Task: estimate the r2SCAN+rVV10 result for a surface N atom (bonded to 5 Ti, and to Hf of the adsorbate; 0.1 Å above the adsorbate-free surface's top heavy atom) beside the adsorbed product of the step Hf(NMe2)4 → Hf(NMe2)3* + NMe2* on bare TiN (100) substrate (coverage 0.86 per nm²) (remark: the program warned about the relaxation's electronic state; the product may have lower forms).
Answer: shortest bond length N-Ti 2.14 Å, longest bond length N-Ti 2.23 Å and bond length N-Hf (to the adsorbate) 2.06 Å